DFT results

At the LAK on r2SCAN geometries level, an O atom (bonded to 2 In and 1 Ga; 2.75 Å from the defect) at an O vacancy (charge 0; the missing O was bonded to 2 In, 1 Ga and 1 Zn; nearest metals In at 1.4 Å, Ga at 1.7 Å, In at 2.5 Å, Zn at 2.6 Å and In at 3.5 Å) in amorphous In-Ga-Zn-O (In:Ga:Zn = 10:1:1) (remark: such values missed their lab check; a learned potential made the glass) shows a NQCC C_Q for ¹⁷O of 4.29 MHz. At the LAK on r2SCAN geometries level, an O atom (bonded to 3 In and 1 Ga; 3.42 Å from the defect) at interstitial H (charge -1; as a hydroxyl; nearest metals Ga at 2.3 Å, Ga at 2.6 Å, In at 2.6 Å, In at 2.9 Å and Ga at 3.1 Å) in amorphous indium-gallium oxide (1:1 In:Ga) (remark: such values missed their lab check; a learned potential made the glass; metals trap two of the electrons, and in HSE06 such forms are almost never as stable as charge +1; includes a lasting rearrangement of the glass) shows a NQCC C_Q for ¹⁷O of 1.56 MHz.